Computed values

B9C2N9 in Cm, #8 was studied in r2SCAN meta-GGA, where its theoretical density equals 2.21 g/cm3, its decomposition energy ΔEd (compound minus competing phases) equals 36 meV/atom and its energy of cohesion equals 6.91 eV/atom. Within r2SCAN meta-GGA, Sc2HfO5 in P-1 is found to have a V/N of 11.6 Å³/atom.